| Compound | Space group | Method | Magnetization M [μB/atom] |
|---|---|---|---|
| MnAuZn2 | Fm-3m, cubic | r2SCAN | 1.0 |
| Y2Cr4Ga3N3 | C2/c, monoclinic | r2SCAN | 0.0 |
| Pu(SeO3)2 | P21/c | r2SCAN | 0.4 |
| Y8Pd2Zn | C2/m, monoclinic | r2SCAN | 0.0 |
| K2CuPt2O6 | C2/m, monoclinic | r2SCAN+U | 0.1 |
| KAgTcBr6 | P-31c, trigonal | r2SCAN+rVV10 | 0.0 |
| Sc13Os3Br16 | Pnnm, orthorhombic | r2SCAN+rVV10 | 0.0 |
| Y2FeCoGe4 | Amm2, orthorhombic | r2SCAN | 0.0 |
| double perovskite Sr2CuIrO6 | - | r2SCAN+U | 0.0 |
| La2TiCo16 | R3m | r2SCAN | 1.3 |
| WP4O12 | C2/c | r2SCAN+U | 0.0 |
| cubic Laves phase ZrCo2 | - | r2SCAN | 0.7 |
| SrBiMnSbO6 | Pc, monoclinic | r2SCAN+U | 0.0 |
| Ti2RuAl | P4/mmm, tetragonal | r2SCAN | 0.0 |
| MnNi5Zn4 | P4/mmm, tetragonal | r2SCAN | 0.6 |
| Gd4SiS3 | I4/mmm, tetragonal | r2SCAN | 0.0 |
| RbLiFe2I8 | P-3, trigonal | r2SCAN+U+rVV10 | 0.0 |
| Sc5Ga2Al | I4/mcm | r2SCAN | 0.1 |
| CrFeRh14 | P4/mmm, tetragonal | r2SCAN | 0.0 |
| FeCrV4O12 | C2, monoclinic | r2SCAN+U | 0.0 |
| Ni5PdBr12 | C2/m | r2SCAN+U+rVV10 | 0.0 |
| Ti3Fe5B2 | P4/mbm, tetragonal | r2SCAN | 0.3 |
| KCeCoS3 | Cmcm | r2SCAN | 0.0 |
| NaTiCl2F2 | C2/c, monoclinic | r2SCAN+U | 0.0 |
| KLi2CrH6 | Pnnm | r2SCAN | 0.0 |
| ScZrCu | C2/m, monoclinic | r2SCAN | 0.2 |
| Pa4NpO10 | R-3m, rhombohedral | r2SCAN | 0.5 |
| Sc4Mg3Hf | P4/mmm, tetragonal | r2SCAN | 0.0 |
| Bi2PuO4Cl | P4/mmm, tetragonal | r2SCAN | 0.6 |
| Na2Mn3Cl8 | R-3m | r2SCAN+U | 0.0 |
| V4CrRh | Cmmm | r2SCAN | 0.0 |
| Mg2Mn3O8 | R3m | r2SCAN+U | 0.7 |